Calculated properties

crystal  system  functional  remark  ΔE vs. wurtzite film [meV per formula unit]
layered hexagonal AlN co-doped with 8.33 cat% Zn and 8.33 cat% Si, held flat  on a wurtzite-phase (0001) template at -3% epitaxial strain, single quasirandom Al$_{40}$Zn$_{4}$Si$_{4}$N$_{48}$ supercell  DFT (PBEsol)  not checked against measurements  650.8
layered hexagonal (held flat) AlN with Sc on 8.33% of the cation sites  clamped to the wurtzite phase's (0001) plane at +1% biaxial strain, one quasi-random Al44Sc4N48 cell  DFT-LDA  not checked against measurements  267.4
layered hexagonal (held flat) Al0.67Sc0.33N with La on 8.33% of the cation sites  clamped to the wurtzite phase's (0001) plane at +2% biaxial strain, one quasi-random Al28Sc16La4N48 cell  DFT (PBEsol)  not checked against measurements  155.2
Y-doped layered hexagonal Al$_{0.75}$Sc$_{0.25}$N (16.7% of cation sites, layers held flat)  on a wurtzite-phase (0001) template at -1% epitaxial strain, single quasirandom Al$_{28}$Sc$_{12}$Y$_{8}$N$_{48}$ supercell  DFT (PBEsol)  not checked against measurements  246.5
Sc-doped layered hexagonal GaN (50% of cation sites, layers held flat)  on a wurtzite-phase (0001) template at +2% epitaxial strain, single quasirandom Ga$_{24}$Sc$_{24}$N$_{48}$ supercell  DFT (PBEsol)  not checked against measurements  77.3
Sc-doped layered hexagonal GaN (16.7% of cation sites, layers held flat)  on a wurtzite-phase (0001) template at +3% epitaxial strain, single quasirandom Ga$_{40}$Sc$_{8}$N$_{48}$ supercell  r2SCAN meta-GGA  not checked against measurements  306.4
La-doped layered hexagonal AlN (16.7% of cation sites, layers held flat)  on a wurtzite-phase (0001) template at +3% epitaxial strain, single quasirandom Al$_{40}$La$_{8}$N$_{48}$ supercell  DFT-LDA  not checked against measurements  273.9
B-doped layered hexagonal AlN (8.33% of cation sites, layers held flat)  on a wurtzite-phase (0001) template at -3% epitaxial strain, single quasirandom Al$_{44}$B$_{4}$N$_{48}$ supercell  r2SCAN+rVV10  not checked against measurements  590.5
Mg-doped layered hexagonal ZnO (50% of cation sites, layers held flat)  on a wurtzite-phase (0001) template at 0% epitaxial strain, single quasirandom Zn$_{24}$Mg$_{24}$O$_{48}$ supercell  DFT (PBEsol)  not checked against measurements  170.8
Y-doped layered hexagonal Al$_{0.75}$Sc$_{0.25}$N (8.33% of cation sites, layers held flat)  on a wurtzite-phase (0001) template at 0% epitaxial strain, single quasirandom Al$_{32}$Sc$_{12}$Y$_{4}$N$_{48}$ supercell  HSE06 on r2SCAN+rVV10 geometries  not checked against measurements  270.5
layered h-AlN (constrained to planar sheets)  lattice-matched in plane to wurtzite (0001), biaxially strained by -2%  RPA@r2SCAN on r2SCAN+rVV10 geometries  not checked against measurements  605.1
layered hexagonal (held flat) GaN with B on 16.7% of the cation sites  clamped to the wurtzite phase's (0001) plane at 0% biaxial strain, one quasi-random Ga40B8N48 cell  DFT (PBEsol)  not checked against measurements  409.4
layered hexagonal (held flat) AlN with B on 16.7% of the cation sites  clamped to the wurtzite phase's (0001) plane at -3% biaxial strain, one quasi-random Al40B8N48 cell  DFT-LDA  not checked against measurements  489.0
Mg-doped layered hexagonal ZnO (33.3% of cation sites, layers held flat)  on a wurtzite-phase (0001) template at -3% epitaxial strain, single quasirandom Zn$_{32}$Mg$_{16}$O$_{48}$ supercell  DFT (PBEsol)  not checked against measurements  328.1
Sc-doped layered hexagonal AlN (50% of cation sites, layers held flat)  on a wurtzite-phase (0001) template at +1% epitaxial strain, single quasirandom Al$_{24}$Sc$_{24}$N$_{48}$ supercell  HSE06 on r2SCAN+rVV10 geometries  not checked against measurements  41.2